Tl₂PdIr₂FeTi₂ (P-4m2, tetragonal), lattice parameters set to Ti₂FeIr₂PdAl₂ values / PBEsol+SOC / density of states within about 0.2 eV of the Fermi energy 0.550 states/eV per atom / largest on-site spin moment 0.842 μB / magnitude of the largest atomic orbital magnetic moment 0.005 μB
NiFeSb (P-62m, hexagonal) / PBEsol+SOC (remark: not the ground state) / density of states within about 0.2 eV of the Fermi energy 0.913 states/eV per atom / largest on-site spin moment 2.144 μB / magnitude of the largest atomic orbital magnetic moment 0.089 μB
Ni₂CoFe (I4/mmm, tetragonal), (001) biaxial strain, ε = +2.4% / AM05 / density of states within about 0.2 eV of the Fermi energy 0.873 states/eV per atom / mean magnitude of the group velocity on the Fermi surface 2.760 10⁵ m/s / spin polarisation in the vicinity of the Fermi level -64.68 % / largest on-site spin moment 2.733 μB
A15 tantalum / r2SCAN / density of states within about 0.2 eV of the Fermi energy 0.752 states/eV per atom